Computed values

Ta3V8Sn in P3m1, No. 156 by r2SCAN meta-GGA → volume-specific absorption cross-section σ_abs/V of a small sphere in H₂O (400–700 nm) 10 μm²/μm³, volume-specific absorption cross-section σ_abs/V of a small sphere in H₂O (700–1350 nm) 3.8 μm²/μm³
SrLaMnSnO6 in P1, No. 1 by r2SCAN+U → occupation n_5d per La atom 1.2, lanthanum 5d band centre (filled states only, valence band top at zero) -3.64 eV, occupation n_4f per La atom 0.2, lanthanum 4f band centre (filled states only, valence band top at zero) -2.79 eV, occupation n_3d per Mn atom 4.9, manganese 3d band centre (filled states only, valence band top at zero) -3.99 eV
TlFe2AuI8 in C2/m, No. 12 by r2SCAN+U+rVV10 → E_form -0.2 eV atom⁻¹
Y2AlSiC in P2_1/m, No. 11 by r2SCAN meta-GGA → ε_2^inter(3 eV) 12, ε_2^inter(5 eV) 9.0
Zr4Ir3Pd in Pm, No. 6 by r2SCAN meta-GGA → density of states at the Fermi energy 0.74 per eV per atom
K3Tl3ZnF8 in R-3m by r2SCAN meta-GGA → occupation n_3p per K atom 6.0, potassium 3p band centre (filled states only, valence band top at zero) -11.12 eV, occupation n_6s per Tl atom 1.8, thallium 6s band centre (filled states only, valence band top at zero) -2.47 eV, occupation n_6p per Tl atom 0.5, thallium 6p band centre (filled states only, valence band top at zero) -2.79 eV
Pd2Au3Ga2 in C2/m, No. 12 by r2SCAN meta-GGA → ρλ along the worst axis 16.2 ×10⁻¹⁶ Ω m²
BiCdNpO6 in P-31c, No. 163 by HSE06 hybrid DFT → calculated minimum direct band gap 2.04 eV, calculated band gap with SOC 1.72 eV, calculated minimum direct band gap with spin-orbit coupling 1.72 eV